Task: estimate the r2SCAN+rVV10//rev-vdW-DF2 result for SiO adsorbed on Co/Si-terminated CoSi(100) (remark: the same calculation in rev-vdW-DF2 missed its lab check; the slab's lower magnetic state isn't used).
Answer: adsorption energy E_ads (negative = bound) -3.04 eV and E_f [H2O(g)/SiH4(g)/H2(g) reference] -1.29 eV

Task: estimate the DD-PBE0 on HSE06 geometries result for a complex of a C atom occupying an Al lattice site and an O vacancy in α-aluminium oxide (charge 0, spin 1/2, about C1 symmetry, nucleus: Al with 6 O at 1.82 to 2.01 Å, 2.9 Å from the atom with the most spin) (remark: this charge is never the stable one).
Answer: aluminum-27 nuclear quadrupole coupling eQV_zz/h 3.14 MHz and net spin within the atom's Voronoi cell 0.005 electrons

Q: What does DFT (r2SCAN) give for the polar Pca2₁ phase of Hf0.5Zr0.5O2 with 12.5 cat.% Gd and compensating vacancies on 3.12% of O sites ((111) film, 0% biaxial strain, Hf14Zr14Gd4O62 SQS cell, single domain, axis 1 = long axis, axis 3 ∥ P (fluorite reference)) (remark: not checked against measurements)?
A: The piezoelectric tensor component e33 is -0.58 C/m2, the piezoelectric tensor component e31 is -0.39 C/m2, the piezoelectric tensor component e32 is -1.05 C/m2, the piezoelectric tensor component e15 is 0.15 C/m2 and the piezoelectric tensor component e24 is 0.71 C/m2.

Q: What does transition-state theory on r2SCAN+rVV10 give for the reaction O-H* + Ru(tmm)(CO)3 → O-Ru(CO)3(tmm·H)* (Ru(tmm)(CO)3 = tricarbonyl(trimethylenemethane)ruthenium) at a full inhibitor layer of bis(dimethylamino)dimethylsilane (bound by SiMe2(NMe2)2 + H* → SiC4H12N* + C2H7N; 2.0 per nm²) on amorphous TiO2 with 4.1 OH/nm² (A = 1.46 nm², P = 10 Pa) (remark: not checked against measurements; an unconfirmed saddle; one patch of a glass that a learned potential made; with estimated vibrations)?
A: The Ea(from adsorbed state, 250 °C) in the Arrhenius rate law is 1.41 eV, the log10 of the first-order pre-exponential factor for reaction of the adsorbed species in s⁻¹ at 250 °C is 12.5, the log10(k/s⁻¹) from the adsorbed state at 250 °C is -1.1, the log10 of the reverse rate constant in s⁻¹ at 250 °C is 2.4 and the lg(rf / s⁻¹) per site, reverse reaction excluded, T = 250 °C is -9.6.

Q: What does PBEsol ΔSCF on r2SCAN+rVV10 geometries give for a C atom (in a molecule with no bond to the surface; bonded to 3 H and O; one of 3 alike) of intact adsorbed Si(nPr)(OMe)3 on amorphous SiO2 with 4.1 OH groups/nm² (adsorbed at an areal density of 0.69/nm²) (remark: not checked against measurements; one small patch, and a learned potential made the glass; the surface is metastable, as it has a lower form)?
A: The core-level C 1s binding-energy shift (relative to C bonded to 3 H and O in gaseous Si(nPr)(OMe)3) is -0.20 eV.

Q: What does r2SCAN+rVV10 give for Sc in place of Al at the 180° domain wall on (21-30) in wurtzite AlN (an IDB* with a kink every 2½ cells, whose step moves those kinks, charge 0, one defect per 123 Å² of wall)?
A: The shortest bond length of Sc at its most favorable position at the domain wall is 2.03 angstrom, the QTAIM (Bader) net charge of Sc at its lowest-energy position at the domain wall is 1.89 e, the shortest Sc bond length in the preferred domain is 2.04 angstrom and the Bader charge on Sc in the energetically favoured domain is 1.88 e.

Q: What does transition-state theory on rev-vdW-DF2//r2SCAN+rVV10 give for tetrakis(dimethylamido)hafnium adsorbed on a full inhibitor layer of butanoic acid (bound by nPrCOOH + NH2* → C4H7O2* + NH3; 4.3 per nm²) on amorphous Si3N4, surface groups: 4.3 NH2/nm² + 4.3 NH/nm² (A = 1.16 nm², P = 10 Pa) (remark: not checked against measurements; one patch of a glass that a learned potential made; the slab has a lower form; with estimated vibrations)?
A: The log10 θeq of the intact molecule at 250 °C, neglecting reactions is -9.5.

Task: estimate the r2SCAN+rVV10 result for the polar Pca2₁ phase of Hf0.5Zr0.5O2 with 6.25 cat.% Sn ((001) film, -2% biaxial strain, Hf15Zr15Sn2O64 SQS cell, single domain, axis 1 = long axis, axis 3 ∥ P (fluorite reference)) (remark: not checked against measurements).
Answer: piezoelectric tensor component e33 -1.02 C/m2, piezoelectric tensor component e31 -1.12 C/m2, piezoelectric tensor component e32 -1.72 C/m2, piezoelectric tensor component e15 -0.10 C/m2 and piezoelectric tensor component e24 0.74 C/m2

Task: estimate the B2GP-PLYP-D3(BJ)//ωB97X-D3(BJ) result for the NH2⁺ + Si(NH2)3 + 2e⁻ fragmentation channel of gas-phase Si(NH2)4 under electron impact (remark: not checked against measurements).
Answer: 0 K thermochemical threshold energy 15.88 eV

Task: estimate the ωB97M-V/SMD//B3LYP-D4 result for the aqueous oxidation of the Si-Si bond of Si(OH)3-SiH3 (a cluster model of silicon) by ClO⁻ (3 further explicit waters, etchant at 1 mol/L, one-step oxidation) (remark: this method missed its lab check).
Answer: gas-phase electronic contribution to ΔG‡ at 25 °C -88.1 kJ/mol, implicit solvation contribution to the free energy barrier at 25 °C 51.5 kJ/mol, ZPE contribution to ΔG‡ at 25 °C 13.1 kJ/mol, thermal enthalpy correction to ΔG‡ (excluding ZPE) at 25 °C -3.0 kJ/mol and activation entropy term −TΔS‡ at 25 °C 61.2 kJ/mol

Task: estimate the r2SCAN+rVV10//rev-vdW-DF2 result for Ir(cyclo[C(CHCH3)CHCHCHCH]) adsorbed on Si-terminated IrSi(011) (axes b < a < c) (remark: the same calculation in rev-vdW-DF2 missed its lab check).
Answer: formation energy referenced to solid Ir and gas-phase CH4 and H2 6.31 eV

Q: What does rev-vdW-DF2 give for the N-terminated (10-11) surface of ε-phase TaN with a layer of adsorbed I atoms (1.12 nm² surface supercell)?
A: The eΦ at an adsorbate coverage of 0.9 per nm² is 4.35 eV, the Δq_Bader per adsorbate (mean, negative for electron gain) at 0.9 nm⁻² is -0.48 e, the eΦ at an adsorbate coverage of 1.8 per nm² is 4.32 eV, the Δq_Bader per adsorbate (mean, negative for electron gain) at 1.8 nm⁻² is -0.48 e, the eΦ at an adsorbate coverage of 2.7 per nm² is 4.37 eV and the Δq_Bader per adsorbate (mean, negative for electron gain) at 2.7 nm⁻² is -0.47 e.

Q: What does DFT (r2SCAN) give for monoclinic (P21/c) HfO2 with La on 12.5% of the cation sites, Ce on 6.25% of the cation sites and compensating vacancies on 3.12% of the O sites (stress-free, one quasi-random Hf26La4Ce2O62 cell)?
A: The average low-frequency dielectric constant at constant strain is 20.8, the lowest eigenvalue of the clamped static dielectric tensor is 17.8, the ε2^S (static, ε1^S ≤ ε2^S ≤ ε3^S, principal values) is 21.8 and the maximum principal static dielectric constant, strain-clamped is 22.8.

Q: What does DFT (r2SCAN) give for Ru-for-Ta substitution in amorphous TaN (sample mean, one value per site) (remark: a learned potential made the glass)?
A: The Bader charge of Ru is 0.45 e, the Bader region volume of the Ru atom is 14.5 Å³, the local magnetic moment of Ru is 0.0 μB and the distance from Ru to its nearest neighbor is 2.08 angstrom.

Task: estimate the hybrid DFT (HSE06) result for W adsorbed on free-standing single-layer 2H-WSe2 (remark: the same atoms are lower as another defect; not checked against measurements).
Answer: E^f[D^0] with bcc W as the W reservoir 6.54 eV, energy of formation when neutral, tungsten-rich environment 6.54 eV and energy of formation when neutral, selenium-rich environment 8.48 eV

Task: estimate the optB88-vdW//rev-vdW-DF2 result for ethylcyclopentadiene dehydrogenation (EtCpH* → EtCp* + H*) on Rh(211) (EtCpH: 1-ethylcyclopentadiene) (remark: not checked against measurements).
Answer: energy of reaction with all species adsorbed separately -0.23 eV

Q: What does DFT (PBEsol) give for polar orthorhombic (Pca21) HfO2 with Si on 3.12% of the cation sites and uncompensated vacancies on 1.56% of the O sites (stress-free, one quasi-random Hf31SiO63 cell, uniform polarization reversal with oxygen crossing the cation planes, through Pbcm) (remark: the same calculation in r2SCAN+rVV10 missed its lab check; real films switch at far lower fields)?
A: The intrinsic Ec from the steepest slope of the path (forward) is 18.8 MV/cm and the ideal coercive field from the steepest point of the switching energy profile, backward is 19.5 MV/cm.

Task: estimate the scalar-relativistic r2SCAN result for the Mn + Pb system (two neutral atoms in free space) (lowest state found, positive when the dipole vector (− to +) points toward Pb).
Answer: dipole moment at a separation of 0.8 Å 2.55 D, dipole moment at a separation of 0.9 Å -1.70 D, dipole moment at a separation of 1 Å -2.30 D, dipole moment at a separation of 1.1 Å 1.38 D, dipole moment at a separation of 1.2 Å -0.94 D and dipole moment at a separation of 1.3 Å -0.86 D

Q: What does DFT (r2SCAN) give for a Cl interstitial defect in Ni3Al (trinickel aluminide) in No. 221 (most stable position, Cl coordination: 6 Ni) (remark: run without spin, though r2SCAN would give the crystal moments)?
A: The Cl LVM energy (lowest of 3 modes, fixed host) is 42 meV, the energy quantum of the second-highest of the three localised chlorine vibrations with the host held fixed is 54 meV and the energy of the highest of the three local vibrational modes of Cl in a frozen host lattice is 54 meV.

Task: estimate the r2SCAN on r2SCAN+rVV10 geometries result for an N atom (bonded to 2 H and N, and to Ga of the surface; donating 2 H bonds to O) of intact adsorbed N2H4 on amorphous InGaZnO4 with 6.9 OH groups/nm² (adsorbed at an areal density of 0.86/nm²) (remark: one small patch, and a learned potential made the glass; the surface is metastable, as it has a lower form).
Answer: atoms-in-molecules (AIM) charge on N in the ground state -0.90 e, final-state Bader charge of N, including the core-hole charge -0.98 e and adsorbate Bader electron gain in the core-hole state (overstates charge transfer) 0.27

Q: What does hybrid DFT (HSE06) give for O vacancy with added F near the amorphous HfO2/amorphous InGa3Zn2O8 interface (depth in a-InGa3Zn2O8 = 6.3 Å, relative to interface 1) (remark: one site in one model; a nearby site is lower; a lower state of another sort isn't counted; a lower structure may be missing; includes a wider rearrangement of the stack; not checked against measurements)?
A: The energy released on binding a free F atom, with the Fermi level at the valence-band maximum of amorphous InGa3Zn2O8 is 3.73 eV and the Eb(F) at EF = midgap of a-InGa3Zn2O8 (vs. free F atom, Eb > 0 means bound) is 5.16 eV.

Task: estimate the PBE0-D3(BJ)//ωB97X-D3(BJ) result for the gas-phase bond fission of MoO2I2 yielding MoOI2 + O (remark: not checked against measurements).
Answer: BDE at 0 K 5.80 eV

Task: estimate the HISS result for a near-interface Si vacancy in SiO2/Si0.75Ge0.25(001) with the Si0.75Ge0.25 strained to match Si (3.3 Å into the Si0.75Ge0.25 from interface 2, at a site bonded to 1 Ge + 3 Si, Fermi level at the VBM of Si0.75Ge0.25, against Si) (remark: one site in one model; the defect moves or rebonds away from this site; a lower state of another sort isn't counted; not converged with the cell's size; not checked against measurements).
Answer: ΔEf, charge state +2 3.69 eV

Task: estimate the ωB97M-V/SMD//B3LYP-D4 result for Si-N bond breaking by H2O (H3PO4-assisted, aqueous, Si3N4 cluster model Si(NHSiH3)2F-NHSiH3) (3 extra explicit H2O, [etchant] = 1 M, associative pathway) (remark: this method missed its lab check; the vibrations don't confirm a saddle).
Answer: ΔE_elec of TS1 (Si-O formation) vs. separated reactants -24.7 kJ/mol

Task: estimate the ωB97M(2)//PBE0-D3(BJ) result for the gas-phase reaction LaCp3 → LaCp2 + Cp (remark: not checked against measurements).
Answer: bond dissociation energy at 298 K (as an enthalpy) 428.1 kJ/mol

Task: estimate the scalar-relativistic LDA result for an isolated pair of neutral Br and Os atoms (lowest electronic state found, relative to the separate atoms) (remark: not checked against measurements; lacks spin-orbit coupling, which matters here).
Answer: interaction potential at an internuclear distance of 1.8 Å -0.080 eV, interaction potential at an internuclear distance of 2 Å -3.269 eV and interaction potential at an internuclear distance of 2.2 Å -4.024 eV

Q: What does r2SCAN+rVV10//rev-vdW-DF2 give for the dissociation of adsorbed CH3NCH into adsorbed CH3N and CH on the Si-terminated CoSi2(111) surface precovered with 13.5 silicon atoms per nm² (1.12 nm² surface supercell) (remark: the same calculation in rev-vdW-DF2 missed its lab check on clean surfaces' barriers; the surface itself rearranges)?
A: The forward activation barrier from the adsorbed reactant is 1.26 eV, the reverse reaction barrier with respect to separately adsorbed products is 2.34 eV and the ΔΔE_TS (covered − clean, each vs. gas phase) is -0.37 eV.

Task: estimate the r2SCAN+rVV10 result for the reaction Si-O + H2O → Si-OH + H-O of one molecule with one Si-O bond in phosphosilicate glass with one P to eight Si (modelled as Si32P4O74) (at one 1.62 Å bond picked as typical, with the attacked Si bonded to 4 O, and the leaving O to 2 Si at an angle of 148° to the bond, with the molecule beside it, before it reacts) (remark: the glass is a bond-switching model).
Answer: r(Si_attacked–O_leaving) 1.63 angstrom, d(Si–O) between the attacked atom and the O from the molecule 2.63 angstrom, separation between the incoming molecule's O and the transferred H 0.97 angstrom and r(leaving O···transferred H) 2.97 angstrom

Task: estimate the DFT (r2SCAN) result for an In atom (bonded to 5 O; to 6 O without the defect; 3.80 Å from the defect) at an O vacancy holding two H (charge +2; as one H on metal and a hydroxyl; the missing O was bonded to 1 In and 2 Ga; nearest metals In at 1.8 Å, Ga at 1.8 Å, Ga at 2.7 Å, Ga at 2.9 Å and Ga at 3.5 Å) in amorphous indium gallium oxide with an atomic In:Ga ratio of 3:1 (remark: such values missed their lab check, which had only other elements; a learned potential made the glass).
Answer: QCC C_Q for In-115 346 MHz and quadrupole asymmetry parameter η 0.01

Task: estimate the r2SCAN + T-matrix and Boltzmann transport result for an As atom occupying a N lattice site in c-boron nitride (charge state +2, free-carrier scattering neglected) (remark: this method missed its lab check on dopants that give free carriers; the defect's scattering is probably a little low; rough, as it's largely extrapolated to long waves; rough, as its electronic state depends on the k-points; the force constants are rough).
Answer: kL (300 K, defect conc. 1e21 cm⁻³) 66.5 W/(m K)

Q: What does r2SCAN+rVV10 give for Y,Ce-codoped polar orthorhombic (Pca2_1) HfO2 with Y on 6.25% and Ce on 3.12% of the cation sites and compensating vacancies on 1.56% of the O sites (σ = 0, one Hf29Y2CeO63 SQS supercell, coherent polarization reversal with polar/spacer layer exchange) (remark: not checked against measurements; another path to the same state is lower)?
A: The transition-state energy for polarization switching, relative to the initial polar state is 92.0 meV per formula unit.

Q: What does transition-state theory on r2SCAN+rVV10 (no better than guessing on published processes) give for the initial uptake of bis(tert-butylimido)bis(dimethylamido)molybdenum after the inhibitor bis(dimethylamino)dimethylsilane (100 Pa; a full layer wherever it stays) on clean Mo(110) vs. amorphous SiO2 with 4.1 OH/nm² (partial pressure of the precursor: 10 Pa) (remark: this method missed its lab check on sticking probabilities; first steps on ideal surfaces, not a film's selectivity; one patch of a glass that a learned potential made; the slab has a lower form; this approach missed its lab check on selectivity; uptake on Mo(110) is rough; uptake on SiO2 is rough)?
A: The lg of the substrate-to-substrate uptake rate ratio, Mo(110) divided by SiO2, T = 150 °C is -26.4, the lg of the substrate-to-substrate uptake rate ratio, Mo(110) divided by SiO2, T = 250 °C is -21.1 and the lg of the substrate-to-substrate uptake rate ratio, Mo(110) divided by SiO2, T = 350 °C is -17.6.